Computed values

[the learned potential PET-MAD (on structures that it relaxed and DFT didn't)] NaInF4 (I41/amd), ion: F, by: vacancy: migration barrier for F by vacancies, by a learned potential = 0.03 eV, migration barrier for F by vacancies in all three directions, by a learned potential = 0.11 eV
[a learned potential (on structures that it relaxed and DFT didn't)] CdCs2F4 (I4/mmm), ion: F, by: vacancy, directions: 1: migration barrier for F by vacancies, by a learned potential = 0.33 eV
[the learned potential PET-MAD (on structures that it relaxed and DFT didn't)] F3Y (Cmcm), ion: F, by: vacancy: migration barrier for F by vacancies, by a learned potential = 0.10 eV, migration barrier for F by vacancies in all three directions, by a learned potential = 0.37 eV
[the learned potential PET-OMat (on structures that it relaxed and DFT didn't)] F2OPu (Cmc2_1), ion: F, by: vacancy: migration barrier for F by vacancies, by a learned potential = 0.13 eV, migration barrier for F by vacancies in all three directions, by a learned potential = 0.52 eV